tetragonal TaRbAs2 in I-42d by rSCAN => orientationally averaged effective hole mass (harmonic average) 0.340 mₑ
orthorhombic Zn2BeSSe2 in Imm2 by GGA-PBEsol => orientationally averaged effective hole mass (harmonic average) 0.328 mₑ, isotropic shear modulus μ (Hill approximation) 36.07 GPa, VRH Young's modulus 93.15 GPa, Voigt-Reuss-Hill Poisson ratio ν_VRH 0.291, polycrystalline longitudinal sound velocity 5.108 km s⁻¹
tetragonal Li4Cs2Br5Cl in I-42m by r2SCAN meta-GGA (remark: doubtful) => orientationally averaged effective hole mass (harmonic average) 1.899 mₑ
Cd2Zn5Se7 in R3m by GGA-PBEsol => orientationally averaged effective hole mass (harmonic average) 0.279 mₑ, isotropic shear modulus μ (Hill approximation) 23.13 GPa, VRH Young's modulus 61.47 GPa, second-order elastic constant C11 90.43 GPa, second-order elastic constant C12 45.43 GPa